When a pair made of an As-on-Te substitution and a P-on-Te substitution (As_Te–P_Te) in CdTe (charge +2, C1 symmetry, local vibrational mode: the highest of 5 found about its light atoms, mainly a stretch of As-P) is calculated with PBEsol at r2SCAN's lattice (remark: the defect has a further local mode, which wasn't calculated), the vibrational wavenumber in the harmonic approximation using a cell with 64 sites and a single k point is 324 cm⁻¹.
When a shorted capacitor of polar (Pca21) HfO2 (001) between Ti-ended TiN(111) electrodes (8 cation planes thick, rock-salt TiN strained to fit the film, abrupt single-domain model, polarization counted from cubic fluorite, with 1/2 O removed for each outermost cation at its top interface, polarized toward the top interface) is calculated with r2SCAN+rVV10 (remark: the same calculation in HSE06 missed its lab check; electrons in the film probably pin an interface's barrier), the n-type SBH (polarization away from the interface) is 1.01 eV, the n-type Schottky barrier with polarisation pointing towards the interface is 0.35 eV, the Schottky barrier for holes ΦBp (P away from the contact) is 3.92 eV and the depth of the valence-band maximum below the electrode Fermi level (P toward the interface) is 4.58 eV.